First-principles data

Mg3Zn12AlOF31 (P1) / r²SCAN+rVV10 / G-modulus 39 GPa / Young's modulus of elasticity 106 GPa
Al2MgSi10O24 (P1) / DFT (r2SCAN) / G-modulus 24 GPa / Young's modulus of elasticity 58 GPa
Zr6CsTe2 (I4/mmm) / DFT (PBEsol) / volume per atom 25.5 Å³ per atom
Zn4KP3 (Cmcm) / hybrid DFT (HSE06) / calculated E_g 1.23 eV
Al2Cu2O5 (Pna2_1) / r²SCAN+U / G-modulus 100 GPa / Young's modulus of elasticity 258 GPa
InTe3 (P-3m1), (0001) facet / r²SCAN+rVV10 / E_vac − E_VBM 4.67 eV
SnBi12O20 (I23) / DFT (r2SCAN) / magnetization M 0.00 μB per atom
Cd2HgRb2Te4 (Ibam), (011) facet / r²SCAN+rVV10 / γ_surf 0.30 J/m^2
Y4CaN4 (I4/m) / DFT (r2SCAN) / bulk modulus 121 GPa
HfCu6Zn2Ga4 (Immm) / DFT (r2SCAN) / G-modulus 72 GPa / Young's modulus of elasticity 183 GPa
RhAcSi3 (Cmcm), (011) facet / DFT (r2SCAN) / vacuum work function 3.52 eV
orthorhombic NbKO3 / r²SCAN, without spin-orbit coupling, at 300 K / electron density-of-states effective mass 0.61 m_e / hole density-of-states effective mass 4.47 m_e
W7PtO24 (P-1) / r²SCAN+U / magnetization M 0.00 μB per atom
Ta5C3N3 (C2/m), rich: C / DFT (r2SCAN) / surface energy of the most stable facet and termination in the C-rich limit 0.87 J/m^2 / WF of the energetically favored termination of the easiest-to-form face at the C-rich end of the chemical potential range 5.60 eV
LuNpO4 (R-3m) / DFT (r2SCAN) / calculated smallest direct gap 0.62 eV
In2O3 (R-3) / hybrid DFT (HSE06) / calculated E_g 2.58 eV; vs measured: In2O3 (Ia-3): band gap = 2.7 eV
Ga2PdHo (Cmcm), (010) facet / DFT (r2SCAN) / γ_surf 1.27 J/m^2
SbO(PO4) (C2/c) / HSE06 with spin-orbit coupling where it matters, over all directions / CBM effective mass 0.62 m_e
KLiAgSbSe4 (I-4), (301) surface / r²SCAN+rVV10 (remark: perhaps lowered by a distortion) / γ_surf 0.37 J/m^2
NbTi5C6 (C2/m) / DFT (r2SCAN) / bulk modulus 272 GPa
ZnNiAs (P-43m) / DFT (r2SCAN) / volume per atom 14.4 Å³ per atom
PtTeO3 (Pnma) / HSE06+D3 / calculated E_g 2.50 eV
K12Pd3Pt(HSO3)4(SO3)4Cl8 (P1) / DFT (r2SCAN) / volume per atom 18.5 Å³ per atom
In3Sc4LaBa2O2 (I4/mmm) / DFT (r2SCAN) / formation enthalpy -1.35 eV per atom